Calculated properties

## tetragonal Ba₄BiP in P4/mmm, tetragonal, V_Bi⁰ center, 24-atom host supercell, chemical potentials taken from the elemental phases
DFT (PBEsol) results
formation enthalpy: 3.23 eV

## Zr2NbSb in P4/mmm
r2SCAN meta-GGA results
unit-cell parameter a: 3.669 angstrom
lattice parameter c: 6.277 angstrom
calculated density: 7.802 g/cm³
avg. NN distance rNN: 3.028 angstrom
average distance from Zr to its 10 nearest neighbors: 3.054 angstrom

## Cd2HgSeTe2 in Cmc21, (010) surface, 7.8 Å film
r2SCAN meta-GGA results
surface formation energy: 0.20 J/m2

## RuCoPbO6 in P312, (11-20) surface, 7.6 Å film
r2SCAN meta-GGA results
remark: doubtful
WF: 6.27 eV

## Sc3NiCu2 in Cmmm, (010) surface, 20.2 Å film
mBEEF results
remark: doubtful: it includes the strain energy of another functional's geometry
surface formation energy: 1.33 J/m2

## hexagonal Ca₃AgGa₃Sn₂ in P-62m, hexagonal, (10-10) slab, film 18.8 angstroms in thickness
r2SCAN meta-GGA results
avg. NN distance rNN: 2.887 angstrom
slab thickness between the outermost nuclei: 17.60 angstrom
shortest interatomic distance: 2.782 angstrom

## tetragonal Ta₅Te₂ in I4/mmm, tetragonal
rVV10 results
electronic density of states near the Fermi level (within about 0.2 eV): 0.680 states/eV per atom
VRH shear modulus G: 29.41 GPa
VRH Young's modulus: 77.10 GPa
C11: 174.2 GPa
C12: 54.08 GPa
C13: 33.60 GPa

## monoclinic Pb₄SnSSe₄ in C2/m, monoclinic, (010) slab, film 4.3 angstroms in thickness
DFT (PBEsol) results
surface formation energy: 0.26 J/m2

## wurtzite-stannite Cu₂CdSiS₄, Mn_Si center, substituted fraction x = 1/4
HSE06 hybrid DFT results
substitutional energy: 1.60 eV

## Hf3Zr2Nb2N7 in R3m, Bi substituting for Nb (site 2 of 2), 16.7% Bi
r2SCAN meta-GGA results
electronic density of states near the Fermi level (within about 0.4 eV): 0.308 states/eV per atom

## PdPtAs4 in P21/c, (001) surface, 6.0 Å film
r2SCAN meta-GGA results
ionization potential: 5.13 eV

## CuAu-ordered copper indium disulfide in P-4m2, tetragonal, Bi_In center, substituted fraction x = 1/8
PBEsol0 results
calculated largest energy gap near the Fermi level: 2.206 eV
calculated energy separation between the highest filled and lowest empty states: 2.206 eV
experimental value: undoped CuInS2 (I-42d): band gap 1.53 eV (bulk)